Computed values

RbLiGeF6 (P312), on the lattice of CsLiGeF6
functional: DFT-HSE06
computed direct band gap: 8.392 eV

PbHgTe2 (Pmn21), at 1 GPa
functional: DFT-HSE06
computed direct band gap: 1.108 eV

Ga2TeS (P63mc), at 2 GPa
functional: DD-r2SCANH
computed direct band gap: 1.641 eV

CdZn2Se2Te (P3m1)
functional: DFT-HSE06
computed direct band gap: 0.751 eV

RbSrCaO6I (R3)
functional: DFT-r2SCAN
computed direct band gap: 3.647 eV

Hg2Zn2Se3Te (Cm)
functional: r2SCAN+rVV10
computed direct band gap: 0.236 eV

PdTeO3 (P21/m), +1% biaxial strain in the (001) plane
functional: rVV10
computed direct band gap: 0.952 eV

GaB2NP2 (P3m1), on the lattice of GaB2NAs2
functional: DFT-HSE06
computed direct band gap: 1.502 eV